amorphous InGaZnO4, Ga atom (bonded to 6 O; to 5 O without the defect; 3.92 Å from the defect) at interstitial H (charge -1; as H on metal; nearest metals Ga at 1.7 Å, Zn at 1.7 Å, Ga at 3.0 Å, In at 3.3 Å and Ga at 3.4 Å) / r2SCAN (remark: such values missed their lab check; a learned potential made the glass; the structure isn't a minimum in HSE06; usually not the lowest form at this charge) / C_Q (e²qQ/h) of ⁷¹Ga -17.8 MHz / quadrupolar asymmetry parameter η$_{Q}$ 0.89
TMS-functionalized α-cristobalite SiO$_{2}$(101) with 2.4 O-TMS and 2.4 OH per nm², C atom (in a molecule with no bond to the surface; bonded to 3 H and C; 1.4 Å below the adsorbate-free surface's top heavy atom) of intact adsorbed acetylacetone (enol), surface coverage 0.61 nm⁻² / HSE06 ΔSCF on r2SCAN+rVV10 geometries (remark: its lab check passed, but had no case like this; one of several forms of this termination; at best metastable, as a reacted form is lower) / E$_{B}$(C 1s) (adsorbate-free surface E$_{vac}$ = 0, calibrated to one experimental line) 289.76 eV
W (#229), vacancy-trapped nitrogen, N adjacent to 5 W / PBEsol on rescaled r2SCAN geometries (remark: not checked against measurements) / ZPE-uncorrected E$_{bind}$(N_i–vacancy) with attraction taken as positive 2.56 eV / zero-point-corrected vacancy binding energy E$_{bind}$ of interstitial N (ZPE from r2SCAN, positive when binding is favorable) 2.57 eV
a 4-atom Fe cluster on monolayer MoS2, lowest heaped or upright form / r2SCAN+rVV10 / shortest Fe-Fe distance in the cluster 2.34 angstrom / d$_{min}$ to surface S 2.17 angstrom / net Bader charge of the cluster 1.63 e / cluster-projected net spin moment, Hirshfeld scheme 11.2 μ_B / adhesion energy of the cluster to the support, without cluster relaxation energy (positive = attractive) 3.53 eV
non-crystalline In–Ga–Zn oxide with [In]:[Ga]:[Zn] = 2:1:2, In atom (neighbours O at 2.09, 2.18, 2.20, 2.20 and 2.22 Å; nearest metal Zn at 3.05 Å; 4.85 Å from the defect) at an O vacancy (charge +1; the missing O was bonded to 2 In and 2 Zn; nearest metals Zn at 1.8 Å, Zn at 1.9 Å, In at 2.2 Å, In at 2.6 Å and Ga at 3.3 Å) / HSE06 on r2SCAN geometries (remark: not checked against measurements; a learned potential made the glass; it may ionize in a larger cell; this method's Ga and In couplings were 30 to 70% too small in two measured radicals; the isotropic part lacks core polarization; this form is never the stable one in HSE06) / A$_{iso}$(¹¹⁵In) 77.9 MHz / smallest-magnitude principal value of the ¹¹⁵In hyperfine tensor 77.1 MHz / intermediate-magnitude principal value of the ¹¹⁵In hyperfine tensor 77.3 MHz / principal value of A(¹¹⁵In) with the largest magnitude 79.3 MHz
clean (0001) surface of ruthenium, reaction Ru(tmm)(CO)3 → C7H5O3Ru* + H* (by C-H scission; Ru(tmm)(CO)3 = tricarbonyl(trimethylenemethane)ruthenium) at a full inhibitor layer of benzaldehyde (bound by benzaldehyde → C7H5O* + ½ H2; 2.5 per nm²), 1.57 nm² periodic slab, gas held at 10 Pa / transition-state theory on rev-vdW-DF2//r2SCAN+rVV10 (remark: not checked against measurements; the inhibitors move aside, over an unknown barrier; with estimated vibrations) / log10[k(250 °C)/s⁻¹] for the adsorbed precursor state reacting -7.2
P42/nmc tetragonal HfO$_{2}$ containing 6.25% titanium on the metal sites, in-plane cell vectors of the polar phase's (001) plane scaled by -1% biaxial strain, own orientation of lowest energy, one special quasi-random Hf$_{30}$Ti$_{2}$O$_{64}$ cell / r2SCAN+rVV10 (remark: the tetragonal cell is distorted, and is tetragonal only on average) / mean BEC of Ti 5.26 e / mean BEC of Hf 5.23 e / mean BEC of O -2.62 e
N$_{2}$ on Ta-ended bare θ-TaN(0001), non-dissociative adsorption, θ = 1.12 nm⁻² / rev-vdW-DF2 (remark: the surface is metastable, as it has a lower form) / shortest N_ads–Ta_surf bond distance 2.13 angstrom
clean Ir(111) surface with adsorbed methanol, non-dissociative adsorption, θ = 0.98 nm⁻² / r2SCAN+rVV10 / surface distortion energy 0.03 eV / E$_{def}$(adsorbate) 0.02 eV / interaction term of the adsorption energy, with adsorbate and surface in their deformed geometries -0.90 eV / dispersion component of the adsorption energy from the nonlocal correlation functional -0.27 eV / ΔZPVE upon adsorption 0.06 eV / highest harmonic vibrational frequency of the adsorbate 3669 cm-1
reaction of water with Si(SiH$_{3}$)$_{3}$-Br (a cluster model for silicon previously etched with a halogen) that breaks the Si-Br bond in aqueous solution, associative route in pure H₂O, 3 explicit waters in addition to the reactants / PBE0-D3(BJ)/SMD//B3LYP-D4 (remark: this method missed its lab check; rough, as its top isn't a saddle) / Δ‡G at 25 °C (greatest increase from the reactants or any preceding local minimum) 26.8 kJ mol⁻¹ / log10 of the reaction rate per bond in 1/s from the Eyring equation for pure water at 25 °C 8.1
hydroxylated m-HfO$_{2}$($\bar{1}$11) slab with 2.3 singly coordinated and 2.3 bridge-bonded OH groups per nm² of surface, O atom (bonded to H and C; donating an H bond to O) of intact adsorbed tBuCOOH, surface coverage 0.76 nm⁻² / PBEsol ΔSCF on r2SCAN+rVV10 geometries (remark: its lab check passed, but had no case like this; at best metastable, as a reacted form is lower) / E$_{B}$(O 1s) (adsorbate-free surface E$_{vac}$ = 0, calibrated to one experimental line) 538.01 eV / O 1s core-level shift with respect to the substrate line 2.66 eV
Cu (Fm-3m), Ru-Ru pair (Ru on Cu's site), 108-site supercell, 4.39 Å apart, on lattice sites 4.37 Å apart, sharing 2 host neighbours / RPBE on rescaled r2SCAN geometries (remark: the same calculation in r2SCAN missed its lab check on indium's pairs in Cu and Ag; the interaction reaches far, so further shells and periodic images may matter) / binding energy E$_{b}$ (positive values indicate an attractive interaction) -0.074 eV
transition state of the gas-phase abstraction Ru(CH2CHCHCH2)(PhEt) + Cl → Ru(cyclo[C(CHCH3)CHCHCHCHCH])(CH2CHCHCH2) + HCl, doublet path; PhEt: ethylbenzene / ωB97X-D3(BJ) / magnitude of ν$_{imag}$ 387 cm-1 / Hirshfeld partial charge summed over the first reactant's atoms 0.27 e / summed atomic spin populations Σρ_spin of the reactant 1 fragment 1.01
loss of one H atom from adsorbed Ti(CH$_{3}$)Cl$_{3}$ to the surface, forming Ti(CH$_{2}$)Cl$_{3}$* and H*, on Si-terminated TiSi$_{2}$ (C54) (111) / optB88-vdW//rev-vdW-DF2 (remark: the same calculation in rev-vdW-DF2 missed its lab check) / transition-state energy relative to the adsorbed reactant 1.08 eV / saddle-point energy with respect to the gaseous reactant -0.06 eV
gas-phase reaction MgCp(NCO) → MgCp + NCO / ωB97M(2)//PBE0-D3(BJ) (remark: not checked against measurements) / DH_298 (bond dissociation enthalpy) 464.8 kJ mol⁻¹
the reaction H2* → 2 H* on Rh(111) precovered with 2.5 (EtCp) per nm², 1.57 nm² cell / r2SCAN+rVV10//rev-vdW-DF2 (remark: the same calculation in rev-vdW-DF2 missed its lab check on clean surfaces' barriers; an adsorbed state may be short-lived; it may split as it lands; the slab's lower magnetic state isn't used; the top lies below the separated reactants or products) / transition-state energy relative to the adsorbed reactant -0.17 eV
the reaction AlHF* → AlF* + H* on Mo(110) / r2SCAN+rVV10//rev-vdW-DF2 (remark: this method puts whole depositions too far uphill) / reaction energy at infinite separation of the adsorbed species -0.37 eV
non-crystalline In–Ga–Zn oxide with [In]:[Ga]:[Zn] = 1:3:6, O atom (bonded to 2 Ga and 1 Zn; 3.92 Å from the defect) at interstitial H (charge +1; as a hydroxyl; nearest metals Zn at 2.4 Å, Ga at 2.4 Å, Ga at 2.5 Å, Ga at 2.5 Å and Zn at 2.6 Å) / r2SCAN (remark: such values missed their lab check; a learned potential made the glass; includes a lasting rearrangement of the glass) / ¹⁷O NMR quadrupolar coupling parameter C_Q 5.07 MHz / quadrupolar asymmetry parameter η$_{Q}$ 0.58
near-interface hydrogen interstitial in SiO$_{2}$/Si(001) model 2, 5.3 Å inside a-SiO$_{2}$ from interface 1, coordinated by 1 O (q = +1) or 1 Si (q = -1) / r2SCAN (remark: one site in one model; a metastable level in HSE06; its depth differs with its charge; the same calculation in HSE06 missed its lab check) / 0/-1 trap level above the silicon valence band edge 0.08 eV
non-crystalline In–Ga–Zn oxide with [In]:[Ga]:[Zn] = 2:2:1, O atom (bonded to 2 In and 1 Ga; 3.20 Å from the defect) at interstitial H (charge -1; as a hydroxyl; nearest metals In at 2.6 Å, In at 2.6 Å, In at 2.7 Å, Ga at 2.8 Å and In at 2.8 Å) / LAK on r2SCAN geometries (remark: such values missed their lab check; a learned potential made the glass; it may ionize in a larger cell; metals trap two of the electrons, and in HSE06 such forms are almost never as stable as charge +1) / ¹⁷O NMR quadrupolar coupling parameter C_Q 3.28 MHz
non-crystalline In–Ga–Zn oxide with [In]:[Ga]:[Zn] = 2:1:1, O atom (bonded to 1 In and 2 Ga; 3.93 Å from the defect) at an O vacancy (charge 0; the missing O was bonded to 1 In, 1 Ga and 1 Zn; nearest metals Ga at 1.5 Å, In at 1.9 Å, Zn at 2.5 Å, Ga at 3.4 Å and Zn at 3.5 Å) / r2SCAN (remark: such values missed their lab check; a learned potential made the glass) / ¹⁷O NMR quadrupolar coupling parameter C_Q 5.08 MHz / quadrupolar asymmetry parameter η$_{Q}$ 0.21
CoAl (Pm-3m), free-standing 0.2 nm thick (110) film, 1 atomic layer / RPBE on rescaled PBEsol geometries (remark: this method missed its lab check on elements' work functions) / work function Φ 4.24 eV
non-crystalline In–Ga–Zn oxide with [In]:[Ga]:[Zn] = 1:2:1, H atom (of a hydroxyl; nearest O at 0.999 and 1.59 Å; its O has Ga at 1.85 Å (which has 4 O), In at 2.13 Å (5 O)) at interstitial H (charge -1; as a hydroxyl; nearest metals Ga at 2.5 Å, Ga at 2.6 Å, Ga at 2.6 Å, In at 2.7 Å and Ga at 3.4 Å) / LAK on r2SCAN geometries (remark: such values missed their lab check, which had only other elements; a learned potential made the glass; metals trap two of the electrons, and in HSE06 such forms are almost never as stable as charge +1; includes a lasting rearrangement of the glass) / NQCC C_Q for ²H 0.187 MHz / quadrupolar asymmetry parameter η$_{Q}$ 0.10
clean TiO$_{2}$ anatase (101), ordered monolayer of the phosphonic acid C11H25O3P (R-PO(OH)2 → RPO3H* + H*, R = undecyl, H* on a surface anion) / r2SCAN+rVV10 on rev-vdW-DF2 geometries (remark: not checked against measurements; a small difference, which magnifies errors; at one density or more, protons moved, so the layer isn't quite the equation's product) / reaction energy ΔE$_{r}$ per molecule inserted into the monolayer (from 3.45 to 5.17 molecules/nm², negative if downhill) -2.4 eV
*CH$_{3}$CHC → *CH$_{2}$CHC + *H on the Co/Si-terminated CoSi(100) facet / harmonic transition-state theory on r2SCAN+rVV10//rev-vdW-DF2 (remark: the same calculation in rev-vdW-DF2 missed its lab check on barriers; the slab's lower magnetic state isn't used) / lg(k$_{fwd}$/s⁻¹) at 200 °C 8.1 / lg(k$_{fwd}$/s⁻¹) at 300 °C 8.9 / lg(k$_{fwd}$/s⁻¹) at 400 °C 9.4 / log10 of the reverse rate constant in s⁻¹ at 300 °C, per site at unit coverages 9.5
Ni$_{2}$SrP$_{2}$ (#139), after r2SCAN structural relaxation / LAK / mean Fermi velocity v$_{F}$ 5.28 ×10⁵ m/s
monoclinic (P21/c) ZrO2 with In on 6.25% of the cation sites and compensating vacancies on 1.56% of the O sites, clamped to the polar phase's (001) plane at +2% biaxial strain, in its own lowest orientation, one quasi-random Zr30In2O63 cell / r2SCAN+rVV10 (remark: not checked against measurements) / shortest pseudocubic lattice parameter 5.159 angstrom / intermediate pseudo-cubic cell parameter 5.170 angstrom / longest edge of the pseudocubic cell 5.375 angstrom
the aqueous conversion of [Cu(C2H4NO2)2]⁻ (distorted T-shaped, singlet, ligand bound by 2 amine N and 1 carboxyl O) to [Cu(C2H4NO2)2]⁻ (seesaw, singlet, ligand bound by 2 amine N and 2 carboxyl O), ligand, in any protonation state: glycinate / LC-ωPBE-D3(BJ)/SMD//B3LYP-D4 with no outer waters (remark: not checked against measurements) / ΔG° at 25 °C -1.8 kJ mol⁻¹
Ge-substituted RhAl(110) (one Al replaced in the terminating Al/Rh plane) / RPBE on rescaled rev-vdW-DF2 geometries (remark: the same calculation in rev-vdW-DF2 missed its lab check on pure metals) / E$_{sub}$ (Ge replacing Al, solid Ge and Al as references) 0.37 eV / seg. energy (ref. like site at depth 4.3 Å, negative favors this site) -1.20 eV
gas-phase dissociative electron attachment e⁻ + RhCp(CO)(SMe2) → RhCp(SMe2)⁻ + CO / r2SCAN-D4//ωB97X-D3(BJ) (remark: not checked against measurements) / E$_{th}$ (thermochemical, 0 K) 1.89 eV
Si(100)-(2×1), with one H on each dimer atom, C atom (in C5H13AlO; bonded to H, O and 2 C) of reacted AlMe2(OiPr) (inserted into a surface Si-Si bond), coverage 0.85 per nm² / HSE06 ΔSCF on r2SCAN+rVV10 geometries (remark: not checked against measurements; other products may be lower; less sure, as electrons probably drifted into a level that the hole pulls down) / carbon 1s core-electron binding energy shift (ΔCEBE) relative to C bonded to H, O and 2 C in gaseous (CH3)2AlOCH(CH3)2 -0.04 eV
the gas-phase dissociative electron attachment e⁻ + AlMe2(OH) → AlMe2 + OH⁻ / r2SCAN-D4//ωB97X-D3(BJ) (remark: not checked against measurements) / E$_{th}$ (thermochemical, 0 K) 3.80 eV